Computed values

Task: estimate the r2SCAN result for the neutral oxygen vacancy in FeInB$_2$O$_6$ [No. 148].
Answer: change of the net moment by a vacancy 0.17 μB

Task: estimate the r2SCAN+rVV10 result for the neutral selenium vacancy in As$_2$Te$_2$Se [No. 166].
Answer: change of the net moment by a vacancy 0.00 μB

Task: estimate the r2SCAN result for the neutral aluminum vacancy in AlAuLu [No. 189].
Answer: change of the net moment by a vacancy 0.00 μB

Q: What does r2SCAN give for the neutral oxygen vacancy in Ru$_3$Ra$_2$O$_8$ [No. 12]?
A: The change of the net moment by a vacancy is 0.00 μB.

Q: What does r2SCAN give for the neutral gallium vacancy in GaOsCr$_4$C$_2$ [No. 187]?
A: The change of the net moment by a vacancy is 0.65 μB.

Q: What does r2SCAN give for the neutral oxygen vacancy in Ta$_2$Bi$_4$O$_{11}$ [No. 2]?
A: The change of the net moment by a vacancy is 0.00 μB.

Task: estimate the r2SCAN result for the neutral scandium vacancy in Pd$_5$Sc$_2$Ge$_3$ [No. 36].
Answer: change of the net moment by a vacancy 0.00 μB

Q: What does HSE06+D3 give for a neutral S vacancy in SnS [Pnma]?
A: The change of the net moment by a vacancy is 0.00 μB.

Q: What does r2SCAN+rVV10 give for the neutral selenium vacancy in BeCd$_4$Se$_5$ [No. 82]?
A: The change of the net moment by a vacancy is 0.00 μB.

Task: estimate the r2SCAN result for a neutral N vacancy in YHf2N3 [C2/m].
Answer: change of the net moment by a vacancy 0.00 μB

Task: estimate the r2SCAN+rVV10 result for the neutral sulfur vacancy in InBiS$_3$ [No. 11].
Answer: change of the net moment by a vacancy 0.00 μB

Task: estimate the r2SCAN result for the neutral nickel vacancy in Ni$_7$Co [No. 225].
Answer: change of the net moment by a vacancy -0.11 μB

Task: estimate the r2SCAN+rVV10 result for the neutral aluminum vacancy in AlGeTe [No. 166].
Answer: change of the net moment by a vacancy 0.00 μB

Q: What does r2SCAN give for the neutral cobalt vacancy in Co$_3$Mn$_2$Si [No. 65]?
A: The change of the net moment by a vacancy is 1.34 μB.

Q: What does r2SCAN+rVV10 give for a neutral Cd vacancy in Hg2CdZnS4 [I-42m]?
A: The change of the net moment by a vacancy is 0.00 μB.

Task: estimate the r2SCAN result for the neutral oxygen vacancy in Cu$_5$LiB$_{12}$O$_{24}$ [No. 82].
Answer: change of the net moment by a vacancy 2 μB

Q: What does HSE06 give for the neutral oxygen vacancy in β-thulium disilicate (remark: 4f moments left out)?
A: The change of the net moment by a vacancy is 0.00 μB.

Task: estimate the r2SCAN result for a neutral O vacancy in MgGeTeO6 [P-31c].
Answer: change of the net moment by a vacancy 0.00 μB

Task: estimate the r2SCAN result for the neutral nitrogen vacancy in TaSc$_4$N$_5$ [No. 87].
Answer: change of the net moment by a vacancy 0.00 μB

Task: estimate the r2SCAN+rVV10 result for the neutral selenium vacancy in Cu$_2$Bi$_2$YO$_4$Se$_2$ [No. 139].
Answer: change of the net moment by a vacancy 0.00 μB

Q: What does r2SCAN give for a neutral Ga vacancy in Ga3AlP4 [I-42m]?
A: The change of the net moment by a vacancy is 3 μB.

Q: What does r2SCAN give for a neutral Zn vacancy in Zn3InGaO6 [R3m]?
A: The change of the net moment by a vacancy is 1.92 μB.

Q: What does r2SCAN give for the neutral rhodium vacancy in SnRhS [No. 61]?
A: The change of the net moment by a vacancy is 0.95 μB.

Q: What does r2SCAN give for the neutral copper vacancy in CuIrHo [No. 74] (remark: 4f moments left out)?
A: The change of the net moment by a vacancy is 0.00 μB.